DFT results

With r2SCAN, we obtain for WK₂O₄ in No. 12 a r2SCAN electronic dielectric constant of 2.53. Calculations on 2H-WS₂ with r2SCAN yield a r2SCAN electronic dielectric constant of 10.65. Experiment gives WS2 (3R, R3m) an electronic permittivity of 6.8 (along c, from reflectance at 0.83 um, at liquid-nitrogen temperature). With r2SCAN, we obtain for CsSbO2 in C2/c a r2SCAN electronic dielectric constant of 3.49. Calculations on BaTa₂O₁₁As₂ in No. 166 with r2SCAN yield a r2SCAN electronic dielectric constant of 3.60. With r2SCAN, we obtain for Ca₅Sb₃F in No. 62 a r2SCAN electronic dielectric constant of 8.39. Calculations on KBr₂F in No. 187 with r2SCAN yield a r2SCAN electronic dielectric constant of 3.02. Calculations on PtRb₂As₂ in No. 63 with r2SCAN yield a r2SCAN electronic dielectric constant of 7.40. Calculations on Be₃HCO₃(OH) in No. 1 with r2SCAN yield a r2SCAN electronic dielectric constant of 2.92. Calculations on AgCaP₃O₉ in No. 2 with r2SCAN yield a r2SCAN electronic dielectric constant of 2.77. Calculations on Na₂SO₄ in No. 63 with r2SCAN yield a r2SCAN electronic dielectric constant of 2.22. Calculations on HfNI in No. 59 with r2SCAN yield a r2SCAN electronic dielectric constant of 5.69. With r2SCAN, we obtain for LiAlSe2 in Pna21 a r2SCAN electronic dielectric constant of 4.55. Calculations on AlNaF₄ in No. 63 with r2SCAN yield a r2SCAN electronic dielectric constant of 1.83. Calculations on Li2Ca2O3 in Immm with r2SCAN yield a r2SCAN electronic dielectric constant of 3.28. Calculations on AgLi₃Cl₄ in No. 215 with r2SCAN yield a r2SCAN electronic dielectric constant of 2.66. With r2SCAN, we obtain for RbGaH₂P₂O₆ in No. 164 a r2SCAN electronic dielectric constant of 2.43. Calculations on LiSr4B3N6 in Im-3m with r2SCAN yield a r2SCAN electronic dielectric constant of 3.89. With r2SCAN, we obtain for HgYCsSe₃ in No. 63 a r2SCAN electronic dielectric constant of 5.62. Calculations on TiCaF₆ in No. 148 with r2SCAN yield a r2SCAN electronic dielectric constant of 2.11. With r2SCAN, we obtain for CdMgSiSe₄ in No. 82 a r2SCAN electronic dielectric constant of 5.74. With r2SCAN, we obtain for IrCoCl₆ in No. 15 a r2SCAN electronic dielectric constant of 5.35. With r2SCAN, we obtain for Ta₂BaO₆ in No. 162 a r2SCAN electronic dielectric constant of 3.70. With r2SCAN, we obtain for HgAlF5 in C2/c a r2SCAN electronic dielectric constant of 2.37. Calculations on CdBiO₂Cl in No. 11 with r2SCAN yield a r2SCAN electronic dielectric constant of 4.46.